Calculated properties

amorphous SiO2 with a surface concentration of 1.4 free –OH sites/nm², etch step (*O)3Si(OH) + HF(g) → (*O)2SiF(OH) + *OH (HF breaking the Si-O back bond), Si site with initial Si-O bond lengths of 1.62, 1.63, 1.65 and 1.66 Å, cleavage of the 1.66 Å bond, 1.45 nm² surface cell / HSE06-D3(BJ)//r²SCAN+rVV10 with a CCSD(T) cluster correction (remark: not checked against measurements; one patch of a glass that a learned potential made; one site of one small amorphous model; the surface is metastable, as it has a lower form) / reactant adsorption energy (negative if bound): -0.38 eV
β-phase Si3N4(0001) with surface group densities of 6.0 nm⁻² (NH2) and 6.0 nm⁻² (NH), reaction N-H* + FeCp2 → N-Fe(C5H5)* + CpH (first ligand exchange), A = 1.50 nm² per surface cell / r²SCAN+rVV10 (remark: not checked against measurements) / adsorption energy before reaction (negative if bound): -0.54 eV / ΔE_rxn from the separated reactants to the separated products: 1.84 eV / ΔE_rxn from the separated reactants to the separated products, at the most favourable site found: 1.46 eV / product-complex energy relative to the separated reactants (products adsorbed, not yet desorbed): 1.22 eV / E_des of the gaseous product: 0.62 eV
H-terminated Ge(111) with one H per top-layer Ge atom, reaction Ge-H* + InMe3 → Ge-InMe2* + CH4 (ligand exchange on a hydrogen-ended surface), A = 1.25 nm² per surface cell / HSE06-D3(BJ)//r²SCAN+rVV10 (remark: not checked against measurements) / adsorption energy before reaction (negative if bound): -0.58 eV / ΔE_rxn from the separated reactants to the separated products: -1.60 eV / product-complex energy relative to the separated reactants (products adsorbed, not yet desorbed): -1.78 eV / E_des of the gaseous product: 0.18 eV
Si(100) 2×1 with both atoms of every dimer bearing one Cl, etch step Cl(g) → Cl (on its neighbour Si), with none of the surface's bonds parted (the first reaction of Cl• near the C-Si back bond of (*Si)2(*SiCl)CCl; C in place of the reacting Si atom), surface area of 1.18 nm² per cell / rev-vdW-DF2//r²SCAN+rVV10 (remark: not checked against measurements; without the halogen atom's spin-orbit coupling) / adsorption energy before reaction (negative if bound): -0.48 eV
clean bixbyite In2O3(111) surface, etch step *In + *OH + HF(g) → *In-F + H2O(g) (HF turning OH into H2O; once the site has reacted with 1 HF), simulation cell of 1.78 nm² / rev-vdW-DF2//r²SCAN+rVV10 (remark: not checked against measurements) / reactant adsorption energy (negative if bound): -1.02 eV / ΔE (separated reactants → separated products): -0.13 eV / adsorbed product complex energy with respect to the isolated reactants: -0.40 eV / desorption energy of the gas-phase product: 0.27 eV
clean AlN(10-10), reaction GaCl3(g) → GaCl2* + Cl* (dissociative adsorption; GaCl2 goes to the N atom and Cl to the Al atom) at two top atoms that face each other across a trough (bare Al and bare N), 1.23 nm² cell / ωB97M-V//r²SCAN+rVV10 (remark: not checked against measurements) / adsorption energy before reaction (negative if bound): -4.01 eV
hydroxylated alpha-Al2O3 (0001) surface with 15.3 bridging OH groups per square nanometre, reaction O-Al(OiPr)2* + H2O → O-Al(OH)(OiPr)* + iPrOH (co-reactant's ligand exchange; following O-H* + Al(OiPr)3 → O-Al(OiPr)2* + iPrOH; the grafted Al is bonded to one O and two OH of the surface), A = 1.37 nm² per surface cell / ωB97M-V//r²SCAN+rVV10 (remark: not checked against measurements) / adsorption energy before reaction (negative if bound): -0.69 eV / ΔE_rxn from the separated reactants to the separated products: 0.17 eV / ΔE_rxn from the separated reactants to the separated products, at the most favourable site found: 0.09 eV / product-complex energy relative to the separated reactants (products adsorbed, not yet desorbed): -0.37 eV / E_des of the gaseous product: 0.54 eV
hydroxylated monoclinic HfO2(-111) with 2.3 terminal and 2.3 bridging OH/nm², reaction O-Zr(C5H5)(NMe2)2* + H2O → O-Zr(C5H5)(NMe2)(OH)* + HNMe2 (co-reactant's ligand exchange; following O-H* + ZrCp(NMe2)3 → O-Zr(C5H5)(NMe2)2* + HNMe2; the grafted Zr is bonded to two O of the surface), A = 1.31 nm² per surface cell / rev-vdW-DF2//r²SCAN+rVV10 (remark: not checked against measurements) / adsorption energy before reaction (negative if bound): -1.17 eV / ΔE_rxn from the separated reactants to the separated products: -1.03 eV / product-complex energy relative to the separated reactants (products adsorbed, not yet desorbed): 0.02 eV
clean (001) surface of InAs in the β2(2×4) structure, reaction Zn(C2H5)2(g) → ZnC2H5* + C2H5* (dissociative adsorption; ZnC2H5 goes to the As atom and C2H5 to the In atom) at a threefold atom at the trench's edge and the dimer atom that it bears (bare In and bare As), A = 2.96 nm² per surface cell / HSE06-D3(BJ)//r²SCAN+rVV10 (remark: not checked against measurements) / adsorption energy before reaction (negative if bound): -1.25 eV / reaction energy ΔE, separated reactants → product: -1.42 eV
pristine GaAs(110), etch step SOCl2(g) → Cl (on 1 Ga) + SOCl (on 1 As) (SOCl2 breaking its S-Cl bond), simulation cell of 1.35 nm² / r²SCAN+rVV10 (remark: not checked against measurements) / reactant adsorption energy (negative if bound): -0.63 eV / ΔE (separated reactants → product): -1.71 eV
clean monoclinic WO3(001), reaction H2S → SH* + H* (dissociative adsorption), A = 1.08 nm² per surface cell / HSE06-D3(BJ)//r²SCAN+rVV10 (remark: not checked against measurements) / adsorption energy before reaction (negative if bound): -0.91 eV / reaction energy ΔE, separated reactants → product: 0.19 eV